Calculated properties

Sc2InN3 in I4/mmm, at 20 GPa; mTASK; computed Eg 1.31 eV
TiSeTe in C2/m; optB88-vdW; electronic DOS in a window of about ±0.2 eV centered on the Fermi energy 0.356 states/eV per atom
Na3AuO in Pm-3m; SCAN; computed minimum direct band gap 1.344 eV
CuHg2InSe4 in I-42m, keeping the CuHg2GaSe4 lattice; r²SCANh; computed minimum direct band gap 0.323 eV
CdZrF6 in Fm-3m; HSE06; computed Eg 8.20 eV
Ti3S3Se2Te in R3, uniaxial [0001] strain of +2.4%; r²SCAN; electronic DOS in a window of about ±0.2 eV centered on the Fermi energy 0.274 states/eV per atom
NbMo2Se2Te4 in P3m1, (0001) biaxial strain, ε = -1.5%; rVV10; electronic DOS in a window of about ±0.2 eV centered on the Fermi energy 0.604 states/eV per atom; total energy per atom referenced to zero strain 4.826 meV atom⁻¹; average in-plane normal stress (+ tensile, − compressive) -2.163 GPa
Ba4BiCl5 in Immm; N12 (remark: doubtful: it includes the strain energy of another functional's geometry); ΔEf -2.04 eV per atom